According to hybrid DFT (HSE06), Sc on Si's site in diamond cubic Si (Fd-3m) (charge 0, spin 1/2, about Cs symmetry, nucleus: Si with 4 Si at 2.32 to 2.36 Å, 2.32 Å from the atom with the most spin, mean of 2 alike) (remark: sensitive to the k-mesh; rough, as it's sensitive to the k-mesh; the isotropic part lacks core polarization) has a Si-29 contact hyperfine constant of 7.01 MHz and an anisotropic ²⁹Si hyperfine constant b (A∥ = a + 2b) of -2.71 MHz.